## Mn4BiCsTe3(111) slab (Amm2)
r²SCAN+rVV10 results
surface formation energy: 0.55 J m⁻²

## sodium ferrite(110) slab (Pna21)
DFT-r2SCAN results
remark: may be polar
surface formation energy: 1.05 J m⁻²

## silicon dioxide(110) slab (I-43m)
DFT-r2SCAN results
surface formation energy: 1.52 J m⁻²
experimental value: SiO2 (amorphous): mean surface energy = 0.259 J/m² (296 K, surface enthalpy, dried precipitated silica gel, heat of solution calorimetry)

## SnRu2Lu(210) slab (Fm-3m)
DFT-r2SCAN results
surface formation energy: 1.82 J m⁻²

## Ti2ON2(1-31) slab (P1)
DFT-r2SCAN results
surface formation energy: 1.24 J m⁻²

## SnNi9(001) slab (P4/mmm)
DFT-r2SCAN results
surface formation energy: 1.75 J m⁻²

## MnZnO2(10-10) slab (P3m1)
r²SCAN+U results
surface formation energy: 1.06 J m⁻²

## Mn4Nb3ZrSi4(11-2) slab (Pm)
DFT-r2SCAN results
surface formation energy: 2.17 J m⁻²

## chromium germanium carbide(10-10) slab (P63/mmc), nonmagnetic calculation
DFT-PBEsol results
surface formation energy: 1.85 J m⁻²

## MoNb7Ti2Te16(10-12) slab (P-6m2)
DFT-r2SCAN results
surface formation energy: 0.60 J m⁻²

## BiCrTb3Nd3Te(21-30) slab (P-6)
DFT-PBEsol results
surface formation energy: 0.92 J m⁻²

## Al6Fe3MoSi2(001) slab (P4/mmm)
DFT-r2SCAN results
surface formation energy: 1.63 J m⁻²

## TiMnCo4Ge2 (R-3m), (01-15) surface
DFT-r2SCAN results
surface formation energy: 2.30 J m⁻²

## mercuric selenide(010) slab (Pnma)
r²SCAN+rVV10 results
surface formation energy: 0.22 J m⁻²

## K2GeSiB6(0001) slab (R3m)
DFT-r2SCAN results
remark: may be polar
surface formation energy: 0.86 J m⁻²

## Ti3Cr3Ge2Si (P-62m), (10-11) surface
DFT-r2SCAN results
surface formation energy: 2.15 J m⁻²